Computed values

| crystal | symmetry | system | functional | remark | b(¹⁸⁹Os) (with A∥ = a + 2b) [MHz] |
|---|---|---|---|---|---|
| beta-Si3N4 | - | Os_{Si}, charge -1, spin 1/2, about Cs symmetry, nucleus: Os with 5 N at 1.89 to 2.46 Å, part of the defect and with the most spin | DD-PBE0 on HSE06 geometries | transition-metal guests' couplings missed their lab check; the orbital term is left out, and may be large; the isotropic part lacks core polarization | 81.1 |
| monoclinic ZrO2 | P2_1/c, #14 | Os_{Zr}, charge +2, spin 1, about C1 symmetry, nucleus: Os with 7 O at 1.88 to 2.10 Å, part of the defect and with the most spin | PBEsol on HSE06 geometries | transition-metal guests' couplings missed their lab check; the orbital term is left out, and may be large; the isotropic part lacks core polarization | 21.7 |
| diamond (C) | - | Os_{C}, charge +1, spin 1/2, about D2d symmetry, nucleus: Os with 12 C at 1.83 to 2.59 Å, part of the defect and with the most spin | r2SCAN on HSE06 geometries | transition-metal guests' couplings missed their lab check; another electronic state than HSE06's; the orbital term is left out, and may be large; the isotropic part lacks core polarization; in a test radical the isotropic part was over 25% off the all-electron value | -64.4 |